First-principles data

SnSiP2 (No. 8); LDA (remark: doubtful: it includes the strain energy of another functional's geometry); E_mix (ref. SiP and SnP, both R3m): 30.66 meV atom⁻¹